{"formula": "indium gallium zinc oxide", "sg": "R3m, No. 160", "case": "point defect Fe_{Zn}, ordered model, charge +1, 5 unpaired electrons, no free-carrier scattering, averaged over directions", "xc": "HSE06 (partly with r²SCAN force constants) + T-matrix and Boltzmann transport", "remark": "the same calculation in r2SCAN missed its lab check on dopants that give free carriers; the defect's scattering is probably a little low; leaves out scattering by the defect's spin or reorientation; the real, disordered material conducts heat much less well", "defect concentration nd that lowers κL by 10% at 300 K [per cm³]": 2.8e+20}
{"formula": "zinc-blende GaP", "sg": "F-43m", "case": "vacancy on P's site, charge +3, no free-carrier scattering", "xc": "r²SCAN + T-matrix and Boltzmann transport", "remark": "this method missed its lab check on dopants that give free carriers; the defect's scattering is probably a little low; a lower structure may have been missed; this charge state may not be the stable one", "defect concentration nd that lowers κL by 10% at 300 K [per cm³]": 1.1e+18, "defect concentration nd that lowers κL by 50% at 300 K [per cm³]": 1.8e+19}
{"formula": "β-silicon carbide", "case": "point defect Ta_{C}, charge +3, Ta relaxed off the site, like an interstitial beside a vacancy, no free-carrier scattering", "xc": "PBEsol (partly with r²SCAN force constants) + T-matrix and Boltzmann transport", "remark": "the same calculation in r2SCAN missed its lab check on dopants that give free carriers; the defect's scattering is probably a little low; may not be converged in the phonon mesh", "defect concentration nd that lowers κL by 10% at 300 K [per cm³]": 7.9e+17, "defect concentration nd that lowers κL by 50% at 300 K [per cm³]": 1.5e+19}
{"formula": "β-silicon nitride", "case": "point defect Ga_{Si}, charge -1, no free-carrier scattering, averaged over directions", "xc": "PBEsol (partly with r²SCAN force constants) + T-matrix and Boltzmann transport", "remark": "the same calculation in r2SCAN missed its lab check on dopants that give free carriers; the defect's scattering is probably a little low; this method makes the pure crystal's conductivity far too high; a defect's relative effect may be much too large", "defect concentration nd that lowers κL by 10% at 300 K [per cm³]": 5.7e+18, "defect concentration nd that lowers κL by 50% at 300 K [per cm³]": 8.9e+19}
{"formula": "w-aluminum nitride", "case": "point defect Sb_{Al}, neutral, averaged over directions", "xc": "PBEsol (partly with r²SCAN force constants) + T-matrix and Boltzmann transport", "remark": "the same calculation in r2SCAN missed its lab check", "defect concentration nd that lowers κL by 10% at 300 K [per cm³]": 1.7e+18, "defect concentration nd that lowers κL by 50% at 300 K [per cm³]": 3.1e+19}
{"formula": "zinc-blende gallium arsenide", "sg": "F-43m, No. 216", "case": "point defect Gd_{Ga}, neutral", "xc": "PBEsol (partly with r²SCAN force constants) + T-matrix and Boltzmann transport", "remark": "the same calculation in r2SCAN missed its lab check; from a small supercell, whose images affect the defect strongly", "defect concentration nd that lowers κL by 10% at 300 K [per cm³]": 2.9e+18, "defect concentration nd that lowers κL by 50% at 300 K [per cm³]": 7e+19}
{"formula": "carbon", "sg": "Fd-3m, No. 227", "case": "point defect Zn_{i}, charge -1, 1 unpaired electron, no free-carrier scattering", "xc": "HSE06 (partly with r²SCAN force constants) + T-matrix and Boltzmann transport", "remark": "the same calculation in r2SCAN missed its lab check on dopants that give free carriers; leaves out scattering by the defect's spin or reorientation; from a small supercell, whose images affect the defect strongly", "defect concentration nd that lowers κL by 10% at 300 K [per cm³]": 9.3e+17, "defect concentration nd that lowers κL by 50% at 300 K [per cm³]": 1.3e+19}
{"formula": "alpha-alumina", "case": "point defect As_{O}, charge +5, As relaxed off the site, like an interstitial beside a vacancy, no free-carrier scattering, averaged over directions", "xc": "r²SCAN + T-matrix and Boltzmann transport", "remark": "this method missed its lab check on dopants that give free carriers; the defect's scattering is probably a little low", "defect concentration nd that lowers κL by 10% at 300 K [per cm³]": 1e+19, "defect concentration nd that lowers κL by 50% at 300 K [per cm³]": 1.3e+20}
{"formula": "diamond-cubic Ge", "sg": "Fd-3m", "case": "Zr on Ge's site, neutral, Zr relaxed off the site", "xc": "PBEsol (partly with r²SCAN force constants) + T-matrix and Boltzmann transport", "remark": "the same calculation in r2SCAN missed its lab check; from a small supercell, whose images affect the defect strongly; the host's gap nearly or wholly closes in this functional", "defect concentration nd that lowers κL by 10% at 300 K [per cm³]": 5.5e+18, "defect concentration nd that lowers κL by 50% at 300 K [per cm³]": 9.5e+19}
{"formula": "cubic boron arsenide", "sg": "F-43m, No. 216", "case": "point defect F_{As}, neutral, F relaxed off the site", "xc": "PBEsol (partly with r²SCAN force constants) + T-matrix and Boltzmann transport", "remark": "the same calculation in r2SCAN missed its lab check; from a small supercell, whose images affect the defect strongly", "defect concentration nd that lowers κL by 10% at 300 K [per cm³]": 3.4e+17, "defect concentration nd that lowers κL by 50% at 300 K [per cm³]": 3.4e+18}
{"formula": "rutile SnO2", "sg": "P42/mnm", "case": "Mg on Sn's site, charge -2, no free-carrier scattering, averaged over directions", "xc": "HSE06 (partly with r²SCAN force constants) + T-matrix and Boltzmann transport", "remark": "the same calculation in r2SCAN missed its lab check on dopants that give free carriers; the defect's scattering is probably a little low", "defect concentration nd that lowers κL by 10% at 300 K [per cm³]": 4e+19, "defect concentration nd that lowers κL by 50% at 300 K [per cm³]": 5.8e+20}
{"formula": "β-Ga2O3", "sg": "C2/m", "case": "Ge on Ga's site, tetrahedral Ga site, charge +1, no free-carrier scattering, averaged over directions", "xc": "HSE06 (partly with r²SCAN force constants) + T-matrix and Boltzmann transport", "remark": "the same calculation in r2SCAN missed its lab check on dopants that give free carriers; the defect's scattering is probably a little low", "defect concentration nd that lowers κL by 10% at 300 K [per cm³]": 4.2e+20}
{"formula": "wurtzite BeO", "sg": "P63mc", "case": "Zn on Be's site, neutral, averaged over directions", "xc": "r²SCAN + T-matrix and Boltzmann transport", "remark": "this method missed its lab check", "defect concentration nd that lowers κL by 10% at 300 K [per cm³]": 7.1e+18, "defect concentration nd that lowers κL by 50% at 300 K [per cm³]": 9.2e+19}
{"formula": "zinc-blende boron nitride", "case": "point defect Cu_{i}, charge +1, no free-carrier scattering", "xc": "r²SCAN + T-matrix and Boltzmann transport", "remark": "this method missed its lab check on dopants that give free carriers; the defect's scattering is probably a little low; may not be converged in the phonon mesh", "defect concentration nd that lowers κL by 10% at 300 K [per cm³]": 2.5e+18, "defect concentration nd that lowers κL by 50% at 300 K [per cm³]": 3.4e+19}
{"formula": "zinc-blende InP", "sg": "F-43m", "case": "Co on In's site, charge -1, 3 unpaired electrons, no free-carrier scattering", "xc": "PBEsol (partly with r²SCAN force constants) + T-matrix and Boltzmann transport", "remark": "the same calculation in r2SCAN missed its lab check on dopants that give free carriers; the defect's scattering is probably a little low; leaves out scattering by the defect's spin or reorientation", "defect concentration nd that lowers κL by 10% at 300 K [per cm³]": 9.5e+18, "defect concentration nd that lowers κL by 50% at 300 K [per cm³]": 1.4e+20}